Calculations on BaHSb (P1, triclinic) ((010) in-plane biaxial strain of -1.5%) with HSE06 yield a calculated band gap of 0.95 eV. With HSE06, we obtain for BaBiNaO₆Ti (F4̄3m, cubic) a calculated band gap of 2.35 eV. With r2SCAN, we obtain for CoO₆Sr₃Zn (R3̄c, rhombohedral) (FM ordering) a calculated band gap of 0.00 eV. With HISS, we obtain for C₁₀H₁₈Br₂N₄S₂Sn (P1̄, triclinic) (+2.4% [010] uniaxial strain, lateral dimensions fixed) (remark: doubtful: the cells may differ in a second way, such as a distortion that only some of them made, so their differences needn't come from the stated change) a calculated band gap of 4.97 eV. With CAM-B3LYP, we obtain for O₂SSeTe₂ (Pm, monoclinic) ((001) in-plane biaxial strain of -2%) a calculated band gap of 5.12 eV. Calculations on Ag₂Pd₅Sb (I4/mmm, tetragonal) with HSE06 yield a calculated band gap of 0.00 eV. With PBEsol, we obtain for Pb₆SSeTe₄ (Cm, monoclinic) ((100) in-plane biaxial strain of -1%) a calculated band gap of 0.31 eV. Calculations on a nanosheet of SSeTi with HSE06 yield a calculated band gap of 0.00 eV. With HSE12s, we obtain for Mo3VS8 (Pmm2) a calculated band gap of 0.00 eV. Calculations on NbPtS₂Se₂ (Pm, monoclinic) (P = 1 GPa) with HSE06+D3(BJ) yield a calculated band gap of 0.00 eV. Calculations on BrInSe (P6₃mc, hexagonal) with PBEsol+D3(BJ) yield a calculated band gap of 1.56 eV. Calculations on AgGaOS (C2, monoclinic) with evGW@r²SCAN (remark: doubtful: a label or description may not fit the structure that was computed) yield a calculated band gap of 1.39 eV. With LDA, we obtain for AlIrLiNb (P4̄2m, tetragonal) (+1.6% equibiaxial strain in (100), other strain components zero) a calculated band gap of 0.00 eV. With HSE06@PBE, we obtain for Cd₄SSe₂Te (Pmm2, orthorhombic) (P = 2 GPa) a calculated band gap of 1.16 eV. Calculations on Hg₃Te₇Zn₄ (R3m, rhombohedral) with HSE06 yield a calculated band gap of 0.75 eV. With HSE06, we obtain for Ti5Rh3 (Im-3m) a calculated band gap of 0.00 eV. With HSE06, we obtain for ordered SnSe₀.₅Te₀.₅ (Pmn2₁, orthorhombic) (under uniaxial strain of +0.8% in the [100] direction) a calculated band gap of 0.82 eV. With rev-vdW-DF2, we obtain for NbPtS₂SeTe (P1, triclinic) (ordered, space group P1, 80% unlike pairs) a calculated band gap of 0.00 eV. Calculations on CoPd3In2 (Cm) (on the lattice of CoCu3In2) with r2SCAN yield a calculated band gap of 0.00 eV. Calculations on MgO₃Si (P2₁/c, monoclinic) ((100) in-plane biaxial strain of +1%) with PBEsol yield a calculated band gap of 4.67 eV. In the lab, unstrained MgO3Si (enstatite, Pbca) shows a band gap of 8.8 eV (300 K, normal-incidence specular reflectance). With HSE06, we obtain for V2Ta4C3N3 (P3m1) a calculated band gap of 0.00 eV. With optB88-vdW, we obtain for CoMn (P3m1, trigonal) a calculated band gap of 0.00 eV. Calculations on C₁₂H₁₀CuN₁₂ (P1̄, triclinic) ((001) in-plane biaxial strain of +1.5%) with PBE0-1/3 yield a calculated band gap of 5.74 eV. Calculations on FeGe₂Sc₂Zn₄ (I4/mmm, tetragonal) (ferromagnetic (101) sheets with alternating magnetization) with r2SCAN yield a calculated band gap of 0.00 eV.